DFT results

| crystal | symmetry | system | method | remark | classical barrier to hole trapping by the defect in charge state -2, from configuration-coordinate curves [eV] |
|---|---|---|---|---|---|
| monoclinic HfO2 | P21/c | Os on Hf's site, net spin 1 μB at charge -1 and 0 μB at charge -2 | r2SCAN meta-GGA | the carrier changes its orbital on the way; the host also self-traps holes; from an extrapolated curve; such barriers missed their lab check, and real ones can be far lower | 2.05 |